{"compound": "α-cristobalite SiO2(101) slab with single (Q3) silanols at a coverage of 4.9 nm⁻²", "system": "C atom (in a molecule with no bond to the surface; bonded to 3 H and N; one of 4 alike) of intact adsorbed Mo(NtBu)2(NMe2)2, adsorbed at a surface density of 0.61 × 10¹⁴ per cm²", "method": "PBEsol ΔSCF on r2SCAN+rVV10 geometries", "remark": "not checked against measurements", "C 1s CLS relative to C bonded to 3 H and one N in free bis(tert-butylimido)bis(dimethylamido)molybdenum [eV]": 0.44}